DFT results

| Crystal | Symmetry | System | Functional | Remark | Conduction-band effective mass [m_e] | measured |
|---|---|---|---|---|---|---|
| SnO2 | Ama2 | - | optB88-vdW | - | 0.54 | SnO2 (P42/mnm): electron mass 0.3 m_e (density-of-states) |
| alpha-NaCoO2 | - | [1-100] axis strained uniaxially by -1% | WC | doubtful | 1.06 | - |
| TiSOCl6 | P-1 | -3% biaxial strain in the (001) plane, other dimensions held | rev-vdW-DF2 | - | 2.24 | - |
| HfPt2SSe5 | No. 8 | - | rev-vdW-DF2 | - | 0.34 | - |